Simulation summary

* Si₂GeGa (Cm, No. 8): rMS-RPBEl volume 19.4 Å³ per atom
* RbK2AgO2 (I4/mmm): DFT (PBEsol) volume 22.6 Å³ per atom
* TiNbMo6 (P4/mmm): OFR2 density of states within about 0.2 eV of the Fermi level 0.610 states/eV per atom
* ordered AlP₀.₄As₀.₂Sb₀.₄ (I4̄m2, No. 119): GW (G0W0 from r2SCAN) calculated smallest direct gap 1.635 eV
* ordered HgSn₀.₅Ge₀.₅P₂ (I4̄, No. 82): mBEEF volume 23.8 Å³ per atom
* AuRb₂Br (Fm3̄m, No. 225), on the lattice of Cs2AuBr: PBEsol+SOC calculated smallest direct gap 2.902 eV
* Li₇O₂I₃ (I4/mmm, No. 139): MACE-MPA-0 (machine-learned potential) bulk modulus 11 GPa
* Sn₂Ge₅C (Cmm2, No. 35): OFR2 energy of formation 0.33 eV per atom
* Ga₇P₆Sb (R3m, No. 160): SevenNet-l3i5 (machine-learned potential) bulk modulus 67 GPa
* ordered Hf₀.₂Zr₀.₈ (I4/m, No. 87): DFT (PBEsol) (remark: without LO-TO splitting) top optical phonon 165 cm⁻¹
* Na3Sr2CaAsSb2 (Amm2): r2SCAN meta-GGA mean electron mass 0.26 electron masses
* AlIn₂P₂As (P3m1, No. 156): DFT (PBEsol) hole mass (harmonic mean over directions) 0.166 m_e, shear modulus (Hill average) 34.20 GPa, Young's modulus (Hill average) 87.96 GPa, elastic constant C11 121.4 GPa, elastic constant C12 46.06 GPa